First-principles data

1. single H atom inserted into amorphous WSi2, mean over cells, most stable site half filled in equilibrium with ideal H2 gas: PBEsol on rescaled r2SCAN geometries (remark: not checked against measurements; a cell of the glass isn't fully settled; a learned potential made the glass) log10 of the gas pressure in bar (25 °C) 2.2, log10 of the gas pressure in bar (100 °C) 3.1, log10 of the gas pressure in bar (400 °C) 4.7
2. the reaction Al(CH3CH(CH3)O)(C2H5)2* → Al(CH3CH(CH3)O)(C2H5)* + C2H5* on Al-terminated γ-TiAl(110): r2SCAN+rVV10//rev-vdW-DF2 (remark: this method puts whole depositions too far uphill; the slab's lower magnetic state isn't used) reaction energy (each species adsorbed separately) 0.04 eV
3. MoSi2, (1 1 -1)-oriented surface, C11b structure, unreconstructed, vicinal to (110), lowest-energy edge termination in PBEsol at midway chemical potentials, whose least coordinated atom is Si with 5 neighbours, with 1 more Si atom per period than the crystal and its terraces would have: LDA on rescaled PBEsol geometries (remark: not checked against measurements) surface energy (chemical potentials midway between the pure elements' limits) 2.46 J/m2
4. pristine rhodium (111) substrate, N atom (in C8H24N4Ta; bonded to 2 C and Ta; N-C 1.44 Å, N-Ta 2.06 Å) of reacted Ta(NMe2)5 (split into C8H24N4Ta (on Rh) and C2H6N (on Rh)), coverage 1.01 per nm²: r2SCAN on r2SCAN+rVV10 geometries (remark: other products may be lower; the hole is probably overscreened in this small cell; a charge-transfer final state, so the main line may lie higher) Bader charge of N (with the core hole, counting its charge) -1.19 e, adsorbate's gain of Bader electrons with the core hole (which overstates the charge transfer) 0.83
5. planar-constrained hexagonal h-AlN with 8.33% of the cations replaced by Ca and 8.33% by Si, clamped to the wurtzite phase's (0001) plane at -1% biaxial strain, one quasi-random Al40Ca4Si4N48 cell: DFT (PBEsol) (remark: not checked against measurements) lattice constant a 3.117 Å, lattice constant c 4.530 Å
6. isolated system of one neutral helium atom and one neutral tin atom, lowest electronic state found, head-on collision, by centre-of-mass energy: scalar-relativistic CCSD(T) (remark: not checked against measurements) distance of closest approach (at 1000 eV) 0.2832 Å, distance of closest approach (at 3000 eV) 0.1605 Å
7. anatase-type TiO2 with Ti-site co-doping by 2 Sc and 1 W per 16 formula units, lowest arrangement found, stress-free, space group P-4m2, the ideal anatase cell's axes a ≤ b: r2SCAN+rVV10 (remark: this method missed its lab check; functionals give different space groups) soft-mode frequency along a 31 cm-1, soft-mode frequency along b 31 cm-1, soft-mode frequency along c 338 cm-1, soft-mode share of the ionic permittivity along a 0.66, soft-mode share of the ionic permittivity along b 0.66, soft-mode share of the ionic permittivity along c 0.57
8. pristine Mo(110) slab, band of the C-C stretch of CH3 bonded to C (mixed with the rock of CH3 bonded to C; skeletal bend at S bonded to C and three Mo; one mode per cell) at the reacting site after the step EtSH → SEt* + H* (EtSH dissociates at a bond to H), 1.1 nm² cell: DFT (PBEsol) (remark: not checked against measurements; the product may have lower forms) infrared intensity (per cell, field normal to the surface) 0.4 km/mol
9. Cu2Al3 [P-3m1], interstitial C: r2SCAN + defect scattering theory (remark: not checked against measurements) residual resistivity in the dilute limit (averaged over directions) 30.3 μΩ cm per at.%, residual resistivity in the dilute limit (along a) 27.0 μΩ cm per at.%, residual resistivity in the dilute limit (along c) 36.8 μΩ cm per at.%
10. Pca2₁ HfO2 with 6.25% Sc on cation sites, compensated by vacancies on 1.56% of O sites, (001) film at -1% biaxial strain, one quasi-random Hf30Sc2O63 cell: r2SCAN+rVV10 (remark: not checked against measurements) lattice constant a 5.172 Å, lattice constant b 4.969 Å, lattice constant c 5.088 Å
11. wurtzite GaN co-doped with Zn (33.3% of cation sites) and Ta (16.7% of cation sites), stress-free, one quasi-random Ga24Zn16Ta8N48 cell: hybrid DFT (HSE06) (remark: not checked against measurements) static permittivity perpendicular to c (at fixed strain) 11.09, static permittivity along c (at fixed strain) 13.91
12. gas-phase reaction Hf(MeCp)2(CH3)2 + B(OH)(OSiH3)2 → Hf(OB(OSiH3)2)(MeCp)2(CH3) + CH4, second reactant: a molecular model of boron's hydroxyl; surface modeled: silica: ωB97M-V//ωB97X-D3(BJ) Eckart tunneling factor at the highest transition state (100 °C) 1.2, Eckart tunneling factor at the highest transition state (200 °C) 1.1, Eckart tunneling factor at the highest transition state (300 °C) 1.1, Eckart tunneling factor at the highest transition state (400 °C) 1.1
13. (111) surface of CdF2, reaction Cd(hfac)* + F* → Cd vacancy + CdF(hfac)(g) at a top Cd atom (originally bonded to 7 F), 1.50 nm² cell: HSE06-D3(BJ)//r2SCAN+rVV10 (remark: not checked against measurements) desorption energy of the etch product 3.82 eV
14. the reaction cyclo[CCH2CHCHCHCHCHCH]* → cyclo[CCH2CCHCHCHCHCH]* + H* on Si-terminated PtSi(011) (axes b < a < c): r2SCAN+rVV10//rev-vdW-DF2 (remark: the same calculation in rev-vdW-DF2 missed its lab check) activation barrier from the adsorbed reactant 1.66 eV
15. (3NH2 + NH3)/AlN(0001) with one adsorbate on each top-layer Al, surface Al atom (bonded to 3 N, and to F of the adsorbate; 1.9 Å below the adsorbate-free surface's top heavy atom) beside reacted HF (split into F (on Al) and H (on N)), coverage 1.00 per nm²: HSE06 ΔSCF on r2SCAN+rVV10 geometries (remark: its lab check passed, but had no case like this; the slab has an unscreened polarization field; the slab's own field lowers the top's lines by roughly 0.55 eV against the substrate's; its calibration, in a metal, may not carry over; other products may be lower) core-level Al 2p3/2 binding energy (from the vacuum level of the adsorbate-free surface, calibrated to one measured line) 77.39 eV
16. a parallel bilayer of HfS2 on GaS in AbbA BcA stacking, sites lettered from the bottom, anions in capitals, strained to a common lattice: DFT-LDA (remark: not checked against measurements) valence band maximum relative to the vacuum above -6.284 eV, conduction band minimum relative to the vacuum above -5.491 eV
17. gas-phase dissociative electron attachment e⁻ + MoMeF3 → MoF3⁻ + CH3: CCSD(T)//ωB97X-D3(BJ) (remark: not checked against measurements; a ground state's spin is unsure) thermochemical threshold energy at 0 K 0.97 eV
18. clean (110) surface of tungsten, H2O adsorbed on a full inhibitor layer of chlorotrimethylsilane (bound by SiMe3Cl → SiC3H9* + Cl*; 2.0 per nm²), 1.48 nm² cell: r2SCAN+rVV10 (remark: includes a rearrangement of the surface) change in the cell's dipole moment on adsorption (positive if its positive end points outward) 0.03 e Å, change in work function on adsorption -0.03 eV, zero-point correction to the adsorption energy 0.08 eV, harmonic entropy of adsorption (250 °C, 1 bar) -144 J/(mol K)
19. surface reaction Ni(CH2CHCH2)2_ads → Ni(CH2CHCH2)(CH2CHCH)_ads + H_ads on NiSi(111), Ni/Si termination: harmonic transition-state theory on RPBE//rev-vdW-DF2 log10 of the forward rate constant in s⁻¹ (200 °C) 1.4, log10 of the forward rate constant in s⁻¹ (300 °C) 3.4, log10 of the forward rate constant in s⁻¹ (400 °C) 4.9, log10 of the backward rate constant in s⁻¹ (300 °C, per site at unit coverages) -3.4, log10 of the reaction probability per collision from the gas (300 °C) -0.2
20. CH4 adsorbed on dried amorphous SiO2, with strained, exposed Si and 1.4 free OH per nm², coverage 0.69 per nm², intact: rev-vdW-DF2//r2SCAN+rVV10 (remark: the same calculation in r2SCAN+rVV10 missed its lab check; one small patch, and a learned potential made the glass; the surface is metastable, as it has a lower form) adsorption energy (negative if bound) -0.23 eV
21. low-density non-crystalline InGaZnO4 (mass density 5.24 g/cm³), O atom (neighbours Ga at 1.83 Å (which has 4 O), Zn at 1.88 Å (3 O), Zn at 1.90 Å (3 O); 3.32 Å from the defect) at an O vacancy holding one H (charge +1; as H on metal; the missing O was bonded to 1 In and 2 Zn; nearest metals Zn at 1.8 Å, In at 2.2 Å, Zn at 2.9 Å, Ga at 3.1 Å and Ga at 3.2 Å): DFT (r2SCAN) (remark: not checked against measurements; a learned potential made the glass; without the cell's charged background, about 0.2 eV higher per unit of positive charge; with the core hole its sign may differ) initial-state O 1s binding-energy shift (relative to its element's mean in the defect-free film) 0.70 eV, initial-state O 1s binding-energy shift (relative to the same atom without the defect) 0.65 eV
22. bare Pt(111), one impact of a neutral 4 eV Xe atom, incident at 45° from the normal, on a line that passes 1.08 Å from Pt at the top and 1.87 Å from Pt at the top, slab at 0 K, at the moment of the greatest force on the projectile: r2SCAN+rVV10 on r2SCAN geometries (remark: not checked against measurements; one trajectory, not a mean) potential energy (relative to the slab at rest and the projectile far away) 1.25 eV
23. In-Ga-Zn oxide (amorphous, 2:1:1 metal atomic ratio), Zn atom (bonded to 4 O; 3.53 Å from the defect) at an O vacancy holding one H (charge +1; as H on metal; the missing O was bonded to 1 In, 1 Ga and 2 Zn; nearest metals In at 1.9 Å, Zn at 2.0 Å, Zn at 2.1 Å, Ga at 2.2 Å and Ga at 3.6 Å): DFT (r2SCAN) (remark: such values missed their lab check; a learned potential made the glass) quadrupole coupling C_Q of ⁶⁷Zn 24.3 MHz, field-gradient asymmetry η 0.81
24. free-standing (10-10) film of 2 cation layers cut from hexagonal (P-3m1) La2O3, indexed on a 3.9 × 3.9 × 6.1 Å cell, bare: r2SCAN+rVV10 (remark: this method missed its lab check; it may have no barrier to the lower form; only metastable) change from the bulk in the spacing between cation layers 1 and 2 (counted from the surface, mean of both faces) -1.5 %